Calculated properties

Task: estimate the r²SCAN result for Zr<sub>2</sub>MnB<sub>4</sub> in Immm.
Answer: mean separation ⟨d⟩ between manganese and its 6 closest neighbors 2.462 angstrom

Q: What does PET-OMAD-S+D3(BJ) (machine-learned potential) give for Ga<sub>2</sub>SiTe in I-42d?
A: The elastic constant C<sub>44</sub> is 38.92 GPa, the polycrystalline Poisson's ratio ν (Hill average) is 0.300, the longitudinal wave speed c<sub>L</sub> in a polycrystal is 4.448 km s⁻¹, the v<sub>t</sub> (polycrystal) is 2.378 km s⁻¹ and the Debye temperature from elastic constants is 272.1 K.

Task: estimate the HSE result for Rb2Sr2AsSb in P4mm.
Answer: calculated density 3.493 g cm⁻³, mean NN distance 3.312 angstrom, a-axis lattice constant 5.559 angstrom, c-axis length 8.349 angstrom and mean bond length between the Sr site and its 4 nearest neighbours 3.225 angstrom

Q: What does DFT-LDA give for Zr<sub>2</sub>AlN in C2/m?
A: The DOS near E<sub>F</sub> (about ±0.4 eV) is 0.372 states/eV per atom.

Q: What does SG4 give for BaScAgTe<sub>2</sub>Se in Cmcm?
A: The atomic volume is 27.2 Å³/atom.

Q: What does DD-RSH-CAM give for Al<sub>3</sub>BP<sub>3</sub>As in Pmm2 (+1.5% biaxial strain in the (001) plane)?
A: The calculated electronic band gap is 1.58 eV.

Q: What does HSE06+D3(BJ) give for Hf<sub>2</sub>TiSe<sub>3</sub>S<sub>3</sub> in P1 (at 6 GPa) (remark: doubtful: the gap is so narrow that the bands may be crossed or inverted)?
A: The calculated electronic band gap is 0.12 eV.

Q: What does DD-RSH-CAM give for CaMg<sub>5</sub>Se<sub>6</sub> in C2/m (at 2 GPa)?
A: The calculated lowest direct bandgap is 3.893 eV.

Q: What does r²SCAN give for K<sub>3</sub>NbO<sub>4</sub> in I4/mmm?
A: The bulk modulus B<sub>0</sub> is 72 GPa.

Task: estimate the r²SCAN+SOC result for A15 W (+1% uniaxial strain along [110], other dimensions held).
Answer: DOS near E<sub>F</sub> (about ±0.2 eV) 0.335 states/eV per atom, energy difference ΔE with respect to the unstrained lattice 2.454 meV/atom and uniaxial normal stress (compression negative) 4.777 GPa

Q: What does rVV10 give for Ti3Se2 in I4/mmm (on the lattice of Hf3Se2)?
A: The calculated electronic band gap is 0.00 eV.

Task: estimate the r²SCAN result for LaSn2Sb in P4/mmm (remark: doubtful).
Answer: avg. Fermi velocity v<sub>F</sub> 7.192 10⁵ m/s

Task: estimate the r²SCAN+D3(BJ)-ATM result for BeAgAuGeO<sub>4</sub> in I-4 (remark: doubtful: the cell and its end members may not have kept one structure).
Answer: energy relative to the composition-weighted average of BeAg<sub>2</sub>GeO<sub>4</sub> and BeAu<sub>2</sub>GeO<sub>4</sub> in their I-4 forms -3.796 meV/atom

Task: estimate the HSEsol result for ordered In<sub>0.5</sub>Ga<sub>0.5</sub>Te in P4/mmm (at 6 GPa).
Answer: DOS near E<sub>F</sub> (about ±0.2 eV) 0.356 states/eV per atom

Q: What does r²SCAN give for ordered TiGe<sub>0.25</sub>Si<sub>1.75</sub> in P4mm?
A: The calculated density is 4.453 g cm⁻³, the mean NN distance is 2.632 angstrom, the a-axis lattice constant is 4.530 angstrom, the c-axis length is 8.372 angstrom and the mean bond length between the Ti site and its 10 nearest neighbours is 2.696 angstrom.

Task: estimate the PET-MAD-S 1.6 (machine-learned potential) result for Li<sub>6</sub>TePo<sub>2</sub> in Immm.
Answer: bulk modulus B<sub>0</sub> 25 GPa

Q: What does revTPSS give for CaLaPdCu in F-43m?
A: The heat of formation is -0.31 eV atom⁻¹.

Q: What does AM05 give for MgCuSi in P4/nmm?
A: The heat of formation is -0.16 eV atom⁻¹.

Task: estimate the r²SCAN result for Ba2PtAu in Amm2 (remark: doubtful: two programs disagree under PBEsol).
Answer: unit cell dimension b 4.424 angstrom

Task: estimate the HSE result for NbIrCo in P63/mmc (at 8 GPa).
Answer: calculated electronic band gap 0.00 eV

Q: What does PET-OMAD-S (machine-learned potential) give for LaInS2 in R-3m (remark: without LO-TO splitting)?
A: The highest-frequency Γ mode without LO–TO splitting is 243 cm-1.

Task: estimate the HSE result for ordered Ba<sub>0.5</sub>Ca<sub>0.5</sub>AgZn in P-3m1 (remark: without LO-TO splitting).
Answer: highest-frequency Γ mode without LO–TO splitting 175 cm-1

Q: What does r²SCAN0 give for NaCd<sub>2</sub>AlSe<sub>3</sub>S in Cm?
A: The atomic volume is 26.4 Å³/atom.

Task: estimate the r²SCAN result for Ca<sub>2</sub>Zn<sub>2</sub>AsS<sub>2</sub>Cl in Imm2 (remark: without LO-TO splitting).
Answer: highest-frequency Γ mode without LO–TO splitting 426 cm-1

Q: What does r²SCAN give for ordered Ru<sub>2</sub>NiAl<sub>0.5</sub>In<sub>2.5</sub> in I4/mmm?
A: The calculated electronic band gap is 0.00 eV.

Task: estimate the rev-vdW-DF2 result for BaSr<sub>2</sub>I<sub>6</sub> in R-3m (remark: doubtful: it includes the strain energy of another functional's geometry).
Answer: heat of formation -2.04 eV atom⁻¹

Task: estimate the GGA-PBEsol result for B3Al4P3As4 in R3m (remark: doubtful).
Answer: total (electronic + ionic) dielectric constant 11.7

Task: estimate the HSE06+D3(BJ) result for MgZnPb2Br8 in C2/m (-1.5% uniaxial strain along [010]).
Answer: atomic volume 29.2 Å³/atom

Q: What does r²SCAN+SOC give for Zr3CuAl3Sn2 in P-62m (remark: doubtful: it includes the strain energy of another functional's geometry)?
A: The heat of formation is -0.47 eV atom⁻¹.

Task: estimate the N12 result for CsRbPdCl<sub>4</sub> in Pmmm.
Answer: bulk modulus B<sub>0</sub> 10 GPa

Q: What does M11 give for SrCa2Te3 in P-3m1?
A: The calculated electronic band gap is 6.65 eV.

Q: What does r²SCAN+D3(BJ) give for InGaBP<sub>3</sub> in P3m1 (-1% uniaxial strain along [0001])?
A: The calculated lowest direct bandgap is 0.410 eV.